DFT results

* Ga2GeMgN4 in Pmm2, No. 25, Ga_{Mg}[0], 32-atom supercell, elemental reference states: MACE-MPA-0 (machine-learned potential) formation energy 1.0 eV
* AsO7SbSi in P63, No. 173: r2SCAN electron effective mass 0.50 m_e
* IrCuAl4 intermetallic in R-3m, No. 166, (11-20)-oriented surface, d_slab = 6.2 Å: PBE density of states within about 0.2 eV of the Fermi level 0.523 states/eV per atom
* Ga4SSe3 in Cm, No. 8, atomically thin sheet, layer count 4: LDA (remark: doubtful) ionization potential 5.2 eV